* half-Heusler HfPtGe: DFT (PBE) formation energy -0.97 eV/atom
* Sc2YN3 [#139]: r2SCAN meta-GGA (remark: doubtful: it includes the strain energy of another functional's geometry) formation energy -2.08 eV/atom
* In4PAs2Sb [#8]: rSCAN (remark: doubtful: it includes the strain energy of another functional's geometry) formation energy -0.32 eV/atom
* V10Ge3Si3 [#42]: DFT (PBE) formation energy -0.46 eV/atom
* CdZnSeTe [#160]: PET-OMat-S (machine-learned potential) formation energy -0.56 eV/atom
* CdMg3Te4 [#115]: r2SCAN+D3(BJ)-ATM formation energy -0.91 eV/atom
* ZrFe6Sn6 [P6/mmm]: DFT (PBE) formation energy -0.07 eV/atom
* Cu4GeSiO8 [#82]: MACE-MPA-0 (machine-learned potential) formation energy -1.27 eV/atom
* Ti2CSe2 [#139]: rVV10 formation energy -0.66 eV/atom
* Zr3Ge3N8 [#166]: DFT (PBE) formation energy -0.55 eV/atom
* Zr4Cr3N7 [C2/m]: SevenNet-l3i5 (machine-learned potential) formation energy -1.06 eV/atom
* alpha-MnAs [P63/mmc]: PET-OMat-S (machine-learned potential) formation energy -0.25 eV/atom [measured: formation enthalpy -13.7 kcal/mol (298 K)]
* Mg2CdPbO4 [P4mm]: DFT-LDA (remark: doubtful: it includes the strain energy of another functional's geometry) formation energy -1.76 eV/atom
* SnGe2O6 [#21]: r2SCAN meta-GGA (remark: doubtful: it includes the strain energy of another functional's geometry) formation energy -1.60 eV/atom
* HfCrN2 [#164]: DFT (PBE) (remark: doubtful: it includes the strain energy of another functional's geometry) formation energy -0.86 eV/atom
* CdIn2GeO6 [#187]: WC (remark: doubtful: it includes the strain energy of another functional's geometry) formation energy -1.34 eV/atom
* Ga2S2Te [#109]: DFT (PBE) formation energy -0.57 eV/atom
* La2V2O7 [#227]: DFT (PBEsol) formation energy -2.97 eV/atom
* Na2ZrMoO6 [#146]: DFT (PBE) (remark: doubtful: it includes the strain energy of another functional's geometry) formation energy -2.35 eV/atom
* LaCuGa3 [#119]: DFT-LDA formation energy -0.56 eV/atom
* SnSiO4 [#5]: DFT-LDA formation energy -2.25 eV/atom
* VNbC2 [P-6]: DFT (PBE) formation energy -0.03 eV/atom
* MgB2Br8 [#164]: DFT-LDA (remark: doubtful: it includes the strain energy of another functional's geometry) formation energy -0.84 eV/atom
* Sc6SSe4Te4, nanosheet: DFT-LDA (remark: doubtful: it includes the strain energy of another functional's geometry) formation energy -1.50 eV/atom
* PbSiBiSb [#160]: LAK (remark: doubtful: it includes the strain energy of another functional's geometry) formation energy 0.27 eV/atom
* Co3Ni2Pd [P-3m1]: rev-vdW-DF2 formation energy 0.06 eV/atom
* Sc4Se3Te3 [#6]: DFT-LDA (remark: doubtful: it includes the strain energy of another functional's geometry) formation energy -1.45 eV/atom
* CrMoC [#156]: SevenNet-l3i5 (machine-learned potential) formation energy -0.07 eV/atom
* TiCo6Pb3Si3 [#156]: DFT (PBE) formation energy 0.08 eV/atom
* CdCu3O4 [P3m1]: r2SCAN+D3(BJ)-ATM (remark: doubtful) formation energy -0.63 eV/atom
* rhombohedral NaAsF6 [R-3]: DFT (PBEsol) formation energy -2.40 eV/atom
* MoPI [#187]: DFT (PBE) (remark: doubtful: it includes the strain energy of another functional's geometry) formation energy 0.13 eV/atom